compound; symmetry; functional; distance to the next valence band [eV]
KAcO2; R-3m, rhombohedral; r2SCAN; 0.03
RbKAs2O6; C2/c, monoclinic; r2SCAN; 0.00